- Y6SnSe3S2 [C2/m]: DFT (r2SCAN) spectral extent of optical hyperbolicity 0.00 eV, average interband dielectric loss factor ε″ over the 800–2500 nm band 22
- Li₄CePu₃S₈ [R-3m]: r2SCAN shifted to the HSE06 gap computed excess of the optical onset over the energy gap 0.00 eV, lowest photon energy with direct absorption coefficient α_dir ≥ 10 μm⁻¹ 2.97 eV, direct optical absorption coefficient α at λ = 589 nm 0.00 per μm, theoretical maximum power conversion efficiency of a 0.5 μm thick solar cell from direct absorption 13.7 %